Computed values

According to r2SCAN, Ca4EuO5 in No. 139 has a theoretical bandgap of 0.00 eV.

According to HSEsol, AgBS2 in R3 has an E_form of -0.32 eV per atom.

According to r²SCAN+rVV10, TiPtGa in No. 194 has a calculated density of 11.45 g/cc, an energy above the lowest-energy combination of other phases of 12 meV per atom, an E_coh of 5.59 eV per atom and a DOS at the Fermi level of 0.43 per eV per atom.

At the r²SCAN+rVV10 level, LiNiI3 in P6322 shows a maximum local magnetic moment of 1.42 μ_B, a magnetic polarization J of 0.00 T and an energy of the lowest non-ferromagnetic order relative to the ferromagnetic state of -18 meV per magnetic atom.

According to rev-vdW-DF2, Pb2PoBr2 in No. 166 has a calculated density of 7.21 g/cc and an energy above the lowest-energy combination of other phases of 44 meV per atom.

At the r²SCAN+U level, Fr2CoO3 in No. 12 shows a net magnetic moment μ of 0.00 Bohr magnetons per atom.

According to HSEsol, SmAgTe2 in No. 164 has a calculated density of 7.46 g/cc.

According to r²SCAN+D4, (C2HN3Cl2)(Cl2) in No. 2 has an average volume per atom of 17.4 Å³ per atom.

At the HSE06 level, lithium hydroxide in No. 40 shows an E_form of -1.60 eV per atom. As measured, LiOH (P4/nmm) has a formation enthalpy of -484.93 kJ/mol (298.15 K).

According to r²SCAN+U, Ba2VWO6 in P1 has an average volume per atom of 13.7 Å³ per atom.

According to r2SCAN, Cs3TaSnSb4 in P21 has a net magnetic moment μ of 0.00 Bohr magnetons per atom.

At the DD-r²SCANH with spin-orbit coupling level, potassium lanthanum fluoride in No. 123 shows a theoretical bandgap of 12.19 eV.